Calculated properties

amorphous-phase InGaZnO$_{4}$, In atom (bonded to 6 O; 2.70 Å from the defect) at interstitial H (charge +1; as a hydroxyl; nearest metals In at 2.5 Å, In at 2.7 Å, Ga at 2.7 Å, Ga at 2.9 Å and In at 3.1 Å) by LAK on r2SCAN geometries (remark: such values missed their lab check, which had only other elements; a learned potential made the glass) -> ¹¹⁵In NQCC (C_Q) -99 MHz